According to vdW-DF2, Zr(NEtMe)4 adsorbed on bare Co(0001) (molecular adsorption, coverage 0.68 nm⁻²) has a shortest bond from adsorbate N to surface Co of 2.17 Å. At the vdW-DF2 level, N₂ on clean CoSi₂(111) with a Si-Co-Si trilayer termination (molecular adsorption, coverage 0.91 nm⁻²) shows a shortest bond from adsorbate N to surface Co of 1.88 Å. At the rev-vdW-DF2 level, SiCl₂N(C(CH₃)(NCH(CH₃)₂))(CH(CH₃)₂) on a CoSi(100) surface with Co and Si atoms in its terminating layer shows a shortest bond from adsorbate N to surface Co of 1.98 Å, a shortest bond from adsorbate N to surface Si of 2.08 Å, a shortest bond from adsorbate Si to surface Co of 2.16 Å, a shortest bond from adsorbate Si to surface Si of 2.75 Å, a longest C-C bond length within the adsorbate of 1.53 Å and a longest C-N bond length within the adsorbate of 1.55 Å.